Calculated properties

PBEsol on HSE06 geometries gives Os on Zr's site in monoclinic ZrO2 (P21/c) (charge 0, spin 1, about C1 symmetry, nucleus: Zr with 7 O at 2.06 to 2.33 Å, 3.36 Å from the atom with the most spin) (remark: hardly checked against measurements for such a metal; the isotropic part lacks core polarization) an anisotropic component (A∥ − A_iso)/2 of the ⁹¹Zr hyperfine tensor of -0.81 MHz.